Calculated properties

[DFT-HSE06] MgHg2STe2 (Cm): minimum distance from Mg to its nearest neighbors = 2.430 Å, longest center-to-vertex distance in the Mg coordination polyhedron = 2.430 Å
[DFT-r2SCAN] monoclinic MgSnP2O8 (#12): minimum distance from Mg to its nearest neighbors = 1.957 Å, longest center-to-vertex distance in the Mg coordination polyhedron = 2.200 Å
[DFT-PBEsol] MgZnSSe (Pm): minimum distance from Mg to its nearest neighbors = 2.432 Å, longest center-to-vertex distance in the Mg coordination polyhedron = 2.552 Å